Calculated properties

With r²SCAN+rVV10, we obtain for an SnS-type monolayer of SnTe (at +4% strain along the zigzag axis with the other axis held, uniform polarization reversal at fixed lattice) (remark: not checked against measurements) an activation barrier for polarization switching of 1.28 meV per 4-atom cell.
Calculations on an SnS-type monolayer of GeSe (at -2% biaxial strain, uniform polarization reversal at fixed lattice) with r²SCAN+rVV10 (remark: not checked against measurements; the gap closes away from the polar form, so it's sensitive to the k-mesh) yield an activation barrier for polarization switching of 341.16 meV per 4-atom cell.